DFT results

Crystal & Space group & Case & Theory & Remark & Result \\
\hline
LaPtPdIn intermetallic & R3m, rhombohedral & (11$\bar{2}$0) facet, slab thickness = 9.2 Å & r²SCAN & - & vacuum work function 3.83 eV \\
Sn$_{4}$PbSe$_{5}$S & C2/m, monoclinic & - & HSE06 & - & N(E) within ~0.4 eV of E$_{F}$ 0.327 states/eV per atom \\
LaGa$_{6}$ intermetallic & P4/nbm, tetragonal & Ge substitutional on Ga (5-fold site), 1/24 substitution & r²SCAN & doubtful & substitution energy E$_{sub}$ 0.19 eV \\
TaNbO$_{5}$ (tantalum niobium oxide) & Cm, monoclinic & - & HSE06 & - & formation energy per atom -2.80 eV per atom \\
Ti$_{2}$V$_{4}$Co$_{5}$Ir intermetallic & Imm2, orthorhombic & - & PBEsol & - & formation energy per atom -0.24 eV per atom \\
MgHfPt$_{2}$Bi$_{2}$ intermetallic & Fdd2, orthorhombic & neutral Pt-on-Mg antisite defect, vs. pure elements, 24 atoms/cell & PBEsol & - & energy of formation 2.49 eV \\
ScRu2Ga2 & P4/mbm & (100) surface, 7.0 Å film & MACE-MPA-0 (machine-learned potential) & - & γ$_{surf}$ 1.84 J/m^2 \\
ilmenite CdSnO$_{3}$ & - & In substitutional on Cd, 1/8 substitution & PET-MAD-S 1.6 (machine-learned potential) & - & substitution energy E$_{sub}$ -0.97 eV \\
InGa$_{3}$ScAlN$_{6}$ & R3, rhombohedral & - & PET-OMat-S (machine-learned potential) & - & VRH shear modulus G 76.38 GPa; polycrystalline Young's modulus (Hill) 195.8 GPa; C$_{11}$ 261.6 GPa; C$_{12}$ 109.5 GPa; C$_{13}$ 92.99 GPa; C$_{33}$ 236.0 GPa \\
Ta$_{2}$Se$_{3}$ (tantalum selenide) & P2$_{1}$/m, monoclinic & - & r²SCAN & - & N(E) within ~0.2 eV of E$_{F}$ 0.405 states/eV per atom \\
Mg$_{4}$Zn$_{4}$S$_{7}$Se & Pm, monoclinic & neutral S vacancy (site 2 of 7), supercell of 32 atoms & DSH & - & theoretical widest DOS gap near the Fermi level E$_{F}$ 2.525 eV; theoretical energy gap between occupied and unoccupied states 2.525 eV \\
In$_{5}$GaSe$_{6}$ (indium gallium selenide) & P3m1, trigonal & Pb substitutional on In (site 2 of 5), 1/20 substitution & HSE06+D3(BJ) & - & theoretical energy gap between occupied and unoccupied states 0.000 eV \\